Calculated properties

- LaPtAlSi2 (lanthanum platinum aluminum silicide) (No. 107), (100)-oriented surface, thickness t = 13.0 Å: DFT (PBEsol) γ_surf 1.16 J/m²
- NaBi2NbO6 (sodium bismuth niobium oxide) (No. 14), (010)-oriented surface, thickness t = 9.1 Å: MACE-MPA-0 (machine-learned potential) γ_surf 0.46 J/m²
- Ta2VMo3 (P4/mmm), (101) surface, 11.9 Å film: DFT (PBEsol) γ_surf 3.38 J/m²
- Au-Cu-Al compound AuCu3Al2 (No. 141), (001)-oriented surface, thickness t = 5.7 Å: BLYP (remark: doubtful: it includes the strain energy of another functional's geometry) γ_surf 1.14 J/m²
- Pd-Au-Ag compound PdAu4Ag4 (No. 139), (001)-oriented surface, thickness t = 8.0 Å: EAM (force field) γ_surf 1.07 J/m²
- SnCoGe (tin cobalt germanide) (No. 216), (110)-oriented surface, thickness t = 18.7 Å: DFT (r2SCAN) γ_surf 1.05 J/m²
- MgCd4S3Se2 (No. 160), (11-20)-oriented surface, thickness t = 8.3 Å: DFT (r2SCAN) γ_surf 0.42 J/m²
- BaAu2BiSb (barium gold bismuth antimonide) (No. 129), (100)-oriented surface, thickness t = 7.4 Å: PET-OMAD-S (machine-learned potential) γ_surf 0.50 J/m²